- orthorhombic BiK4SbO5 (#38): optB88-vdW (remark: doubtful: the cell and its end members may not have kept one structure) energy of mixing from K4Sb2O5 and K4Bi2O5 in the Amm2 structure 16.61 meV/atom